DFT results

Q: What does DFT (PBEsol) give for tetragonal TaAgPtZn in I-4m2, tetragonal?
A: The elastic constant C$_{13}$ is 193.7 GPa, the elastic constant C$_{33}$ is 226.4 GPa, the elastic constant C$_{44}$ is 87.94 GPa, the Voigt-Reuss-Hill Poisson ratio ν$_{VRH}$ is 0.403, the isotropic aggregate V$_P$ is 4.141 km/s and the shear sound speed (polycrystalline) is 1.669 km/s.